NiPt$_2$Hf$_3$Ge$_3$ (space group P3m1) by r2SCAN-L → electron effective mass 1.04 m_e
NiSrSeO$_6$ (space group P312), lattice fixed to that of SrNiTeO$_6$ by evGW0@r2SCAN → calculated smallest direct gap 2.999 eV